Calculated properties

compound  system  functional  remark  shortest H-O distance from the solute [Å]  Bader charge of the H solute [e]  Voronoi volume of the H solute [Å³]
H at the coincidence interface of Ru(0001) with O-terminated α-quartz SiO2(0001)  most stable site, one solute atom per 0.82 nm², matched at 13:4 surface cells, rotated by 13.9°, SiO2 strained by -0.9% and -0.9%  r²SCAN  an idealized interface, with no sites tried inside the SiO2  1.04  0.66  10.7